Calculated properties

Crystal, Symmetry, System, Functional, Remark, Result
TiSi2, Fddd, "W on Ti's site, with a the shortest axis and c the longest", r2SCAN, not checked against measurements, "formation energy relative to the most stable W site in the extreme Ti-rich limit, where a native defect has zero formation energy 0.00 eV; formation energy relative to the most stable W site in the extreme Si-rich limit, where a native defect has zero formation energy 0.00 eV; formation energy above that of the most favorable W site, for chemical potentials at the middle of their allowed range 0.00 eV"
RuSi, Pm-3m, "cleavage on the (111) plane, cut between atomic planes 0.84 Å apart, with Ru outermost on one side and Si on the other", r2SCAN, not checked against measurements, "ideal work of separation to form two surfaces relaxed with (1×1) periodicity 4.18 J/m2; rigid W_sep (both faces together, unrelaxed) 4.75 J/m2; ideal cleavage strength (rigid separation) 31.8 GPa; separation δ at maximum traction 0.45 Å; rigid W_sep per broken bond 0.36 eV"
a-SiO₂ (4.1 OH/nm²), -, "band of the rock of CH3 bonded to Si (the 2nd highest in wavenumber of 3 such; one mode per cell) at the reacting site after the step O-H* + SiMe3Cl → O-SiMe2Cl* + CH4, 1.5 nm² surface cell", PBEsol, "not checked against measurements; one small patch, and a learned potential made the glass; the product may have lower forms; rough, from few k-points", "absolute IR intensity A per cell (E ∥ surface, both directions summed) 27 km/mol"
zinc blende gallium monoarsenide, -, "interstitial B (Bᵢ), at the lowest point of the migration energy curve", r2SCAN, a rival form or path lies close; this method missed its lab check, relaxation volume in charge state -1 with the Fermi level at the valence band maximum 13.3 Å3; defect relaxation volume in charge state -1 at E_F = E_CBM -4.4 Å3
amorphous HfO₂ surface with an OH density of 6.7 nm⁻², -, "reaction OH* + toluidine → C7H8N* + H2O (toluidine = p-toluidine), 10 Pa gas pressure, 1.19 nm² cell", transition-state theory on HSE06-D3(BJ)//r2SCAN+rVV10, r2SCAN+rVV10 missed its lab check on sticking probabilities; one patch of a glass that a learned potential made; with estimated vibrations, Arrhenius activation energy of the reaction from the adsorbed state at 250 °C 1.02 eV; log10 of the rate constant from the adsorbed state in s⁻¹ at 250 °C 3.0; log10 of the backward rate constant (s⁻¹) at 250 °C 13.0; log10 of the probability of reaction per gas-surface collision at 250 °C -5.2
Nb(110) bearing 7.3 terrace F per nm², -, "etch step *NbOF2 + *F → NbOF3(g) (the Nb is an adatom, and takes F from the terrace), 1.23 nm² supercell", transition-state theory on rev-vdW-DF2//r2SCAN+rVV10, not checked against measurements; a higher saddle may lie on the way; its electronic state is in doubt; the products lie above the transition state, decimal logarithm of the rate constant for surmounting the barrier (s⁻¹) at T = 25 °C 8.9; decimal logarithm of the rate constant for surmounting the barrier (s⁻¹) at T = 250 °C 10.4; decimal logarithm of the rate constant for surmounting the barrier (s⁻¹) at T = 600 °C 11.2
a-InGaZnO₄ model prepared by cooling at 270 K/ps, -, "Ga atom (neighbours O at 1.81, 1.82, 1.84 and 1.93 Å; nearest metal Ga at 2.90 Å; 2.45 Å from the defect) at interstitial H (charge +1; as a hydroxyl; nearest metals Ga at 2.5 Å, Zn at 2.5 Å, Ga at 2.7 Å, Ga at 3.4 Å and In at 3.4 Å)", r2SCAN, "not checked against measurements; a learned potential made the glass; without the cell's charged background, about 0.2 eV higher per unit of positive charge; with the core hole its sign may differ", "initial-state gallium 1s core-electron binding energy minus its mean value in the film without defects 0.47 eV; initial-state contribution to the Ga 1s binding energy shift, referenced to the same atom with no defect present 0.69 eV"
the reaction cyclo[CCCHCHCH]* → cyclo[CCCCHCH]* + H* on Sc/Si-terminated ScSi(010) (axes c < a < b), -, -, r2SCAN+rVV10//rev-vdW-DF2, not checked against measurements, reaction energy at infinite separation of the adsorbed species 0.25 eV
gas-phase reaction YCp2(SH) → YCp2 + SH, -, -, ωB97M-V//PBE0-D3(BJ), not checked against measurements, bond-breaking enthalpy at 298 K 423.3 kJ/mol; ΔG_r at 298 K and 1 bar 380 kJ/mol; ΔG_r at 500 K and 1 bar 349 kJ/mol; ΔG_r at 700 K and 1 bar 319 kJ/mol
interfacial W at coincident Mo(110)/3C-SiC(111) (Si-terminated), -, "solute occupying an Mo site 3.1 Å from the interface plane, one per 0.84 nm², surface cells matched 6:5, rotated by 19.5°, SiC strained 2.3% and 0.2%", r2SCAN, "not checked against measurements; an idealized interface, with no sites tried inside the SiC", energy of the segregated solute minus that of the solute on a substitutional site in bulk Mo 0.00 eV
gas-phase dissociation SnCl2(NCMe) → SnCl2 + MeCN, -, NCMe: acetonitrile, B2GP-PLYP-D3(BJ)//ωB97X-D3(BJ), not checked against measurements, bond dissociation energy at 0 K 0.62 eV
cubic elemental rhodium, Fm-3m, Mn on Rh's site at the coherent twin boundary on (111), r2SCAN, -, magnetic moment of the manganese atom on the lattice site closest to the fault 3.66 Bohr magnetons; local magnetic moment on Mn in the bulk-like region away from the fault 3.63 Bohr magnetons
WCl₆⁻(g) → WCl₅⁻(g) + Cl(g), -, -, ωB97M-V//ωB97X-D3(BJ), not checked against measurements, dissociation energy (T = 0 K) 2.72 eV
the gas-phase dissociative ionization e⁻ + TaF3Cl2 → TaF2Cl2 + F⁺ + 2 e⁻, -, -, B2GP-PLYP-D3(BJ)//ωB97X-D3(BJ), not checked against measurements, thermochemical threshold at 0 K 23.12 eV
CHC_ad → CH_ad + C_ad step on the Si-terminated PtSi(011) slab (bulk cell with b < a < c), -, -, rev-vdW-DF2, "this method missed its lab check; the surface itself rearranges; only an estimate, as no saddle converged", "forward barrier E_a,fwd, referenced to the adsorbed reactant 2.66 eV"
"thermal ALD of IrSi on Si-terminated IrSi(011) (axes b < a < c) from Ir(acac)(CO)2, then SiH4, then H2", -, "doses: 10 Pa for 2 s then 100 Pa for 10 s then 100 Pa for 10 s, with 5 s purges, acac: acetylacetonate", a mean-field microkinetic model on rev-vdW-DF2 (worse than guessing on published processes), "this model missed its lab check; growth from the precursor alone may be false; the precursor already loosens a ligand as it lands; the model has no sink for the precursor's carbon, so any that stays limits growth; saturation is unsure, as dense layers rebuild the surface; unlimited, CVD-like growth from an endless supply of gas, off the film's composition, with solid SiO2 favoured; the amount may depend on the film's assumed reach", net growth per cycle of iridium at a deposition temperature of 400 °C 36 atoms/nm²; net growth per cycle of silicon at a deposition temperature of 400 °C 61 atoms/nm²
gas-phase dissociative electron attachment e⁻ + HfF2(NMe2)2 → HfF2(NMe2) + NMe2⁻, -, -, PBE0-D3(BJ)//ωB97X-D3(BJ), not checked against measurements, thermochemical threshold at 0 K 3.47 eV
the gas-phase reaction [AlMe2(vinyl)]2 → 2 AlMe2(vinyl), -, -, CCSD(T)//PBE0-D3(BJ), not checked against measurements, 298 K dissociation enthalpy 112.6 kJ/mol
the gas-phase dissociative ionization e⁻ + SnH3(tBu) → SnH3 + tBu⁺ + 2 e⁻, -, -, B2GP-PLYP-D3(BJ)//ωB97X-D3(BJ), not checked against measurements, thermochemical threshold at 0 K 9.25 eV
(001) MgO/BeO superlattice in the rock-salt structure, -, "repeating sequence of 7 then 1 cation planes, unstressed cell", LDA, not checked against measurements, total energy referenced to 0.875 NaCl-type MgO plus 0.125 wurtzite-type BeO 150.4 meV per formula unit
a-InGaZnO (In:Ga:Zn = 10:1:1), -, metal atom (of those within 4 Å) whose 1s level changes most at interstitial H (charge +1), LAK ΔSCF on r2SCAN geometries, "not checked against measurements; a learned potential made the glass; without the cell's charged background, about 0.2 eV higher per unit of positive charge", "mean Zn 2p core-level binding-energy shift over 5 Zn sites (relative to the Zn mean in the defect-free film) 0.33 eV; min. ΔBE(Zn 2p) (5 Zn sites, vs. mean Zn BE of the defect-free film) 0.14 eV; ΔBE(Zn 2p) relative to the Zn mean in the defect-free film (max of 5 Zn sites) 0.51 eV"
"OH-terminated wz-CoO(0001), 5.7 bridge-bonded OH per nm², a model for cobalt's native oxide", -, "reaction O-H* + HfCp(OMe)3 → O-Hf(C5H5)(OMe)2* + MeOH (HfCp(OMe)3 = (cyclopentadienyl)trimethoxohafnium), 10 Pa gas pressure, 1.40 nm² cell", transition-state theory on optB88-vdW//r2SCAN+rVV10, r2SCAN+rVV10 missed its lab check on sticking probabilities; this method nearly closes the oxide's gap, log10 of the backward rate constant (s⁻¹) at 250 °C 11.8; log10 of the probability of reaction per gas-surface collision at 250 °C 0.0
a free-standing (11-20) film of 3 cation layers cut from wurtzite (P63mc) ZnO, -, bare, r2SCAN+rVV10, not checked against measurements; the k-mesh can miss a band edge, mean IE of the two faces 6.14 eV; electron affinity averaged over both surfaces 4.19 eV; calculated band gap (counting any surface states) 1.95 eV
the gas-phase dissociation InH2(SiMe3) → InH2 + SiMe3, -, -, B2GP-PLYP-D3(BJ)//ωB97X-D3(BJ), not checked against measurements, bond dissociation energy at 0 K 2.71 eV
α-aluminum(III) oxide, R-3c, "interstitial Cu (Cuᵢ), charge +2, spin 1/2, about Ci symmetry, nucleus: Al with 6 O at 1.82 to 2.08 Å, 2.84 Å from the atom with the most spin, mean of 2 alike", r2SCAN on HSE06 geometries, the isotropic part lacks core polarization, ²⁷Al Fermi contact coupling A_iso -2.43 MHz; axial hyperfine coupling constant b of ²⁷Al with A∥ = a + 2b 0.64 MHz
(2×2) phase of fcc-site O on Ir(111) at 1/4 ML coverage, -, "surface Ir atom (bonded to 9 Ir, and to Cl of the adsorbate; 1.2 Å below the adsorbate-free surface's top heavy atom; one of 3 alike) beside reacted Si2Cl6 (split into Cl2Si (on Ir and O), Cl3OSi (with O from the slab, on Ir) and Cl (on Ir)), 0.98 nm⁻² coverage", PBEsol ΔSCF on r2SCAN+rVV10 geometries, "its lab check passed, but had no case like this; other products may be lower", "Ir 4f7/2 binding energy (referenced to the Fermi level, calibrated to one measured line) 60.51 eV; Ir 4f7/2 relative binding energy (substrate line set to zero) -0.30 eV"
clean Si(100)-p(2×2) with buckled dimers, -, "C atom (bonded to 3 H and In; one of 3 alike) of intact adsorbed InMe3, 0.85 nm⁻² coverage", PBEsol ΔSCF on r2SCAN+rVV10 geometries, "not checked against measurements; at best metastable, as a reacted form is lower", C 1s CLS (ref.: C bonded to 3 H and In in InMe3 gas) -2.07 eV
a Si vacancy near the interface of pseudomorphic Si0.5Ge0.5 on Si(001), -, "0.7 Å into the Si0.5Ge0.5 from interface 1, at a site bonded to 2 Ge + 2 Si", HISS, one site in one model; the same calculation in HSE06 missed its lab check, "disproportionation energy U_eff for 2 D^q → D^(q+1) + D^(q−1), q = -1 0.38 eV"
polar orthorhombic (Pca21) Hf0.5Zr0.5O2 with Mg on 3.12% of the cation sites and compensating vacancies on 1.56% of the O sites, -, "(001) film at -3% biaxial strain, one quasi-random Zr16Hf15MgO63 cell, single domain, axis 1 the long one and 3 along the polarization as counted from fluorite", LDA, not checked against measurements; functionals disagree widely, piezoelectric stress constant e33 -0.40 C/m²
gas-phase reaction LaCp3 + NH3 → LaCp2(NH2) + CpH, -, -, transition-state theory on ωB97M(2)//PBE0-D3(BJ), not checked against measurements; the saddle lies below the separated products; the barrier from the reactants' complex may be much higher, "log10(k_obs/s⁻¹) under pseudo-first-order conditions, 100 Pa co-reactant, 200 °C -7.5; log10(k_obs/s⁻¹) under pseudo-first-order conditions, 100 Pa co-reactant, 300 °C -5.6; log10(k_obs/s⁻¹) under pseudo-first-order conditions, 100 Pa co-reactant, 400 °C -4.3"
InSb, F-43m, "C on Sb's site at the intrinsic stacking fault on (111), charge -1, relative to its site in the bulk on the polar fault's lower-energy side", r2SCAN (VASP), not checked against measurements; the reference site may not be converged; uncertain by about 0.005 eV from the potential step across the fault, site energy E_site in hexagonal (ABA) stacking at a distance of 0.5 Å from the central plane of the fault in the anion-face direction 0.061 eV; relative energy of the site with local hexagonal stacking 3.3 Å from the fault midplane on the cation-face side 0.051 eV; site energy E_site in cubic (ABC) stacking at a distance of 4.3 Å from the central plane of the fault in the anion-face direction 0.025 eV; site energy at 7.1 Å from the fault center toward the cation face (cubic stacking) 0.022 eV
cubic osmium monosilicide, Pm-3m, Si self-interstitial (Siᵢ), r2SCAN, not checked against measurements; uses lower magnetic states in which it wasn't relaxed, "E_f,eff (300 °C, stoichiometric composition) 6.79 eV"